* Li2ZnGeTe4 [I-4]: HSE06 theoretical bandgap 1.80 eV